First-principles data

crystal	system	theory	remark	total EI cross section (15 eV) [Å²]	total EI cross section (20 eV) [Å²]	total EI cross section (30 eV) [Å²]	total EI cross section (50 eV) [Å²]	total EI cross section (70 eV) [Å²]	total EI cross section (100 eV) [Å²]
gaseous GeF(OH)3	name: fluorotrihydroxygermane	binary-encounter-Bethe (BEB) theory on Hartree-Fock orbitals with an ωB97M-V threshold	not checked against measurements	0.163	1.36	4.04	6.83	7.92	8.30
gaseous GaF3(CO)	name: carbonyltrifluorogallium	binary-encounter-Bethe (BEB) theory on Hartree-Fock orbitals with an ωB97M-V threshold	not checked against measurements; its ionization threshold is unsure	0.0495	0.747	3.07	5.78	7.03	7.68
gaseous SnF3Br	name: bromotrifluorotin	binary-encounter-Bethe (BEB) theory on Hartree-Fock orbitals with an ωB97M-V threshold	not checked against measurements	0.603	2.07	4.96	7.68	8.58	8.75
gaseous NbOF3	name: trifluorooxoniobium	binary-encounter-Bethe (BEB) theory on Hartree-Fock orbitals with an ωB97M-V threshold	not checked against measurements; Hartree-Fock's electronic state may differ from DFT's	0.180	0.924	3.19	5.64	6.77	7.35